1. AlN (#186), sodium on the aluminum sublattice at a threading screw dislocation with b = [0001], b = [0001], line direction [0001], lowest-energy core found, one defect every 10.0 Å along the line: HSE06 on r²SCAN geometries (remark: not checked against measurements) lowest-formation-energy charge state in the dislocation core, EF at midgap -2 e, thermodynamically stable defect charge state in bulk, midgap Fermi level -2 e, Fermi level above the bulk VBM at which the defect at the core changes between charge states +2 and -1 2.21 eV, Fermi level above the bulk VBM at which the defect at the core changes between charge states -1 and -2 2.67 eV, bulk defect level (+1/-1) above Ev 1.16 eV, bulk defect level (-1/-2) above Ev 1.83 eV
2. Mo(110)/a-SiO₂/Mo(110) MIM structure with 1.8 added oxygen atoms per nm², Si atom (bonded to 3 O at 1.64 to 1.70 Å and 1 N at 1.74 Å; bonded to the added N; 3.0 Å into the amorphous SiO2 from the electrode's outer plane) at N on O's site (1.5 Å outside the electrode's outer plane) in a stack: PBEsol ΔSCF on r²SCAN geometries (remark: atoms' shifts narrowly missed their lab check; one small model of the interface; the stack has a lower, rebuilt form; the oxide's binding energies are probably too high) Si 2p CEBE (zero at EF, scale calibrated to one measured line) 102.39 eV
3. product complex of the gas-phase reaction Hf(N(CH3)2)3Cp + HOSiH2OSiH2OH → Hf(OSiH2OSiH2OH)(N(CH3)2)2Cp + HN(CH3)2, singlet; path: direct proton transfer from the second OH; second reactant: a molecular model of a pair of neighbouring silanols; surface modeled: silica: r²SCAN-D4//ωB97X-D3(BJ) (remark: not checked against measurements) ΔH(298 K) relative to separated reactants -178.3 kJ/mol
4. the aqueous cleavage of the Si-Si bond of SiH-Si at a corner of a ten-atom cage cut from silicon and capped with H, as on a (111) face (a cluster model of silicon) by NH2O⁻, 3 further explicit waters, etchant at 1 mol/L, associative path: PBE0-D3(BJ)/SMD//B3LYP-D4 (remark: this method missed its lab check) free energy of the pre-reaction complex with respect to the isolated reactants at 25 °C 24.0 kJ/mol, activation free energy from the separated reactants to the first transition state (Si–O bond formation) at 25 °C 36.5 kJ/mol, Gibbs free energy of the first intermediate (adduct) relative to the separated reactants at 25 °C 11.2 kJ/mol, Gibbs energy of the 2nd intermediate with respect to the infinitely separated reactants at 25 °C (bond ruptured, new group attached to the centre) 56.2 kJ/mol, TS3 free energy referenced to the free reactants (H transfer, 25 °C) 81.5 kJ/mol, Gibbs free energy change from the separated reactants to the product complex at 25 °C 0.5 kJ/mol
5. low-cristobalite SiO₂(101) (single-silanol coverage: 4.9 nm⁻²), band of the rock of CH3 bonded to N (the highest in wavenumber of 3 such; 3 modes per cell) at the reacting site before the step O-Mo(NMe2)3* → O-MoH(NMe2)2* + MeN=CH2 (earlier: Mo(NMe2)4 binds at O-H and loses NMe2 as HNMe2), computational cell 1.6 nm² in area: r²SCAN+rVV10 contribution of the assigned motion to the band 68 %
6. Ni(CO)₃(a) → Ni(CO)₂(a) + CO(a) at the Al-terminated NiAl(100) surface: rev-vdW-DF2 (remark: this method puts whole depositions too far uphill) reaction energy for separately adsorbed reactants and products -1.46 eV
7. O-site F dopant in a-InGaZnO₄: r2SCAN meta-GGA (remark: a learned potential made the glass; not checked against measurements) intersite standard deviation of the energy change on filling the oxygen vacancy (per ½F₂ consumed, vacant site charge +2, filled site charge +1, εF at the CBM) 0.40 eV
8. baddeleyite-type HfO₂, vacancy–Sc defect pair (V_O–Sc_Hf), charge +1, on the O site with 3 Hf at 2.04 to 2.14 Å, atom: Sc with 6 O at 2.05 to 2.24 Å, part of the defect: r2SCAN meta-GGA ground-state Bader charge of Sc 2.08 e
9. pristine Si₀.₅Ge₀.₅(100) with buckled dimers in a p(2×2) arrangement, O atom (bonded to O, and to Ge of the surface) of intact adsorbed O3, surface concentration Γ = 0.82 nm⁻²: r²SCAN on r²SCAN+rVV10 geometries (remark: one random arrangement of the alloy; at best metastable, as a reacted form is lower; less sure, as electrons probably drifted into a level that the hole pulls down) Bader charge of O with the core hole (hole charge included) -0.32 e, core-hole-induced increase in the adsorbate's Bader electron count (overestimates CT) 0.48
10. single Sn adatom on the Ru(0001) surface: transition-state theory on PBEsol with r²SCAN+rVV10's prefactor (remark: the same calculation in r2SCAN+rVV10 missed its lab check on barriers) hopping rate per path in the easiest direction at 25 °C 3.1e+10 s⁻¹, hopping rate per path in the easiest direction at 100 °C 6.7e+10 s⁻¹
11. *AlH(CH₃)₂ → *AlH(CH₃) + *CH₃ on IrAl(110) (Al/Ir-terminated, Ir precoverage 15.6 nm⁻²), slab area 1.02 × 10⁻¹⁴ cm² per cell: r²SCAN+rVV10//rev-vdW-DF2 (remark: the same calculation in rev-vdW-DF2 missed its lab check on clean surfaces' barriers; further bonds break past the saddle) saddle-point energy with respect to the gaseous reactant -3.37 eV
12. gaseous YCp2(SH), name: bis(cyclopentadienyl)(sulfanyl)yttrium: ωB97X-D3(BJ) vibrational zero-point energy 4.849 eV